Compound; Symmetry; System; Theory; Result; observed
MgZrIrRh; #216; keeping the MgTiIrRh lattice; r²SCAN; "density of states within about 0.2 eV of the Fermi energy 0.172 states/eV per atom; avg. Fermi velocity v_F 5.244 10⁵ m/s; orientationally averaged unscreened plasma frequency 2.989 eV; ⟨ρλ⟩ (orientational average) 35.41 10⁻¹⁶ Ω m²"; -
Fe2GeS4 (iron germanium sulfide); #121; -; PBEsol; "density of states within about 0.2 eV of the Fermi energy 0.707 states/eV per atom; maximum site-projected spin moment 2.443 μB"; Fe2GeS4 (phase not stated): ordered moment 3.6 μB (for Fe, 4.2 K, Fe II site)